Computed values

At the B2GP-PLYP-D3(BJ)//ωB97X-D3(BJ) level, I-atom loss on electron ionization of gaseous CHClI (products: CHCl⁺ + I + 2 e⁻) (remark: not checked against measurements) shows a 0 K thermochemical limit for the reaction of 11.43 eV.

At the transition-state theory on r²SCAN+rVV10 level, one F atom on free-standing monolayer 1H-MoS2 with O in place of one S of the upper face (remark: not checked against measurements; the atom probably desorbs more easily than it passes; rough, by a factor of ten or more; no tunnelling) shows a log10 of the rate of crossing the barrier through the sheet in s⁻¹ (from where it lands from above, 25 °C) of -40.8, a log10 of the prefactor for crossing the barrier through the sheet in s⁻¹ (from where it lands from above, 25 °C) of 11.9, a log10 of the rate of crossing the barrier through the sheet in s⁻¹ (from where it lands from above, 400 °C) of -11.4 and a log10 of the prefactor for crossing the barrier through the sheet in s⁻¹ (from where it lands from above, 400 °C) of 12.0.

According to r²SCAN on PBEsol geometries, disorder due to antisite defects in Al2Y [Fd-3m] (long-range order parameter S = 0.76, with 1 fully ordered and 0 fully disordered) has a Fermi-level DOS per atom of 0.51 states/(eV atom) and a ΔE per atom with respect to the ideal crystal of 0.184 eV atom⁻¹.

At the HSE06 (relaxed in HSE06) level, interstitial O in a non-crystalline In-Ga-Zn mixed oxide (In:Ga:Zn = 3:1:2 by moles of metal) (site hosting a peroxide anion at net defect charge 0, cation–O distances 1.86 Å (Ga) and 2.27 Å (In) for one atom, 2.02 Å (Zn) and 2.32 Å (In) for the other) (remark: a learned potential made the glass; not checked against measurements, and a related check on crystals missed; one site in one model) shows an E_c − ε(0/−) of 0.05 eV, an E_c − ε(−/2−) of 0.97 eV, an ε(0/2−) − E_v of 1.87 eV, an ε(0/−) − E_v of 2.33 eV and an ε(−/2−) − E_v of 1.41 eV.

At the optB88-vdW//rev-vdW-DF2 level, the reaction W((CH3)3CN)2(CH3NCH2)(N(CH3)2)* → W((CH3)3CN)2(N(CH3)2)* + CH3NCH2* on Si-terminated tetragonal WSi2(112) (remark: this method puts whole depositions too far uphill; the surface itself rearranges) shows a surface reaction energy ΔE, each adsorbate in its own cell of -0.82 eV.

According to scalar-relativistic r²SCAN, an isolated pair of neutral Ir and Pb atoms (lowest electronic state found) has an E_HOMO at R = 1.6 Å of -4.93 eV, an E_HOMO at R = 1.8 Å of -4.51 eV, an E_HOMO at R = 2 Å of -5.21 eV, an E_HOMO at R = 2.2 Å of -4.95 eV and an E_HOMO at R = 2.4 Å of -4.72 eV.

According to r²SCAN-D4//ωB97X-D3(BJ), the ZrCl3(CO)⁻ + Cl dissociation channel of electron attachment to an isolated ZrCl4(CO) molecule (remark: not checked against measurements) has a 0 K thermochemical limit for the reaction of 1.84 eV.

At the r²SCAN+rVV10 level, one W adatom on free-standing graphene with a ring vacancy, i.e. six atoms of one hexagon missing (remark: not checked against measurements; the atom falls into the opening, which then holds it; leaving the opening costs more) shows a trans-sheet penetration energy barrier measured from the as-landed position of 0.00 eV.

At the ωB97X-D3(BJ) level, gaseous MoO (name: molybdenum monoxide) shows a Hirshfeld charge q(Mo) of 0.39 e, a Hirshfeld charge q(O) of -0.39 e, a Hirshfeld spin population on the Mo atom of 3.92 and a Hirshfeld spin population on the O atom of 0.07.

According to RPBE on rescaled rev-vdW-DF2 geometries, Ti_Nb in Nb(110) (site depth 4.6 Å) (remark: the same calculation in rev-vdW-DF2 missed its lab check on pure metals) has a reaction energy ΔE for host + Ti(s) → Ti-substituted host + Nb(s) of 0.07 eV.

At the PBE0-D3(BJ) level, the gas-phase reaction BH2Ph → BH + C6H6 shows an absolute value of the TS imaginary frequency of 604 cm⁻¹, a breaking B-H bond length in the transition state of 1.337 Å, a breaking B-C bond length in the transition state of 2.024 Å and a d_TS(C-H), forming bond of 1.263 Å.

According to HSE06, a V_O–2H complex near the a-Al2O3/bixbyite In2O3(001) interface (0.0 Å from interface 1, on the bixbyite In2O3 side) (remark: one site in one model; a metastable level; the passivant doesn't stay bonded at the defect; a nearby site is lower; a lower state of another sort isn't counted; its depth differs with its charge; this method missed its lab check) has an ε(+4/+3) above E_V of bixbyite In2O3 of 2.36 eV.